DFT results

Q: What does SevenNet-0 (machine-learned potential) give for Sn3Ge3Si2 (space group P3m1) (+1% biaxial strain in the (11-20) plane, other dimensions held)?
A: The energy relative to the unstrained cell is 1.876 meV/atom and the mean in-plane stress, positive in tension is 1.088 GPa.

Q: What does DFT-PBEsol give for monoclinic HfO2 (space group P21/c) (+4.5% biaxial strain in the (001) plane, other dimensions held)?
A: The energy relative to the unstrained cell is 69.45 meV/atom and the mean in-plane stress, positive in tension is 19.50 GPa.

Q: What does EAM (force field) give for Ni (-0.8% uniaxial deformation along [001])?
A: The energy relative to the unstrained cell is 0.282 meV/atom and the uniaxial stress, positive in tension is -1.058 GPa.

Q: What does PET-OMat-S (machine-learned potential) give for InNi2Sb (space group Pmma) (+1% uniaxial deformation along [001])?
A: The energy relative to the unstrained cell is 0.372 meV/atom and the uniaxial stress, positive in tension is 0.701 GPa.

Task: estimate the GFN1-xTB (tight binding) result for Mo2W2S3Se5 (space group P3m1) (+1.6% biaxial strain in (0001), no Poisson relaxation).
Answer: energy relative to the unstrained cell 5.463 meV/atom and mean in-plane stress, positive in tension 2.889 GPa

Q: What does MACE-MPA-0 (machine-learned potential) give for spinel TiCrCuS4 (space group Imma) (+1% biaxial strain in (100), no Poisson relaxation)?
A: The energy relative to the unstrained cell is 2.326 meV/atom and the mean in-plane stress, positive in tension is 2.058 GPa.

Task: estimate the rev-vdW-DF2 result for hexagonal BN (-2% uniaxial deformation along [11-20]).
Answer: energy relative to the unstrained cell 9.743 meV/atom and uniaxial stress, positive in tension -17.44 GPa

Task: estimate the PET-MAD-S 1.6 (machine-learned potential) result for Sn2CuCo (space group P-6m2) (-1% uniaxial deformation along [11-20]).
Answer: energy relative to the unstrained cell 0.223 meV/atom and uniaxial stress, positive in tension -0.454 GPa